Calculated properties

formula, system, method, remark, result
O at the Σ17 (410)[001] symmetric tilt grain boundary in fcc Cu, one solute atom per 0.79 nm², PBEsol, the same calculation in r2SCAN missed its lab check, "lowest segregation energy, referenced to an interstitial site in bulk Cu (negative values favour segregation) -1.28 eV"
N at the Cu(111)/N-terminated TiN(111) coincidence interface, "substituting for Cu 1.7 Å from the interface plane, one solute atom per 0.66 nm², matched at 4:3 surface cells, rotated by 30°, TiN strained by -2.4% and -2.4%", r²SCAN, "not checked against measurements; an idealized interface, with no sites tried inside the TiN", segregation energy relative to an interstitial site in bulk Cu (negative = favorable segregation) 0.42 eV
O at the Cu(111)/TaN(0001) coincidence interface with N-terminated WC-type TaN, "area per solute 0.66 nm², supercell with 4:3 surface cells, rotation angle 30°, in-plane strains in TaN of -0.6% and -0.6%", PBEsol, "not checked against measurements; an idealized interface, with no sites tried inside the TaN", "lowest segregation energy, referenced to an interstitial site in bulk Cu (negative values favour segregation) -0.21 eV"